derived from AMSET without the carriers' screening of phonons (r2SCAN's bands fitted to HSE06's, with spin-orbit coupling), and from the phonons' Boltzmann equation (r2SCAN+rVV10) run on CdAl4Sb4S (R3m) finished: peak p-type ZT at 600 K with the lattice thermal conductivity scaled from 300 K = 0.069
DFT (r2SCAN) run on Ti3Bi (P63/mmc), no spin finished: E_form = -0.12 eV per atom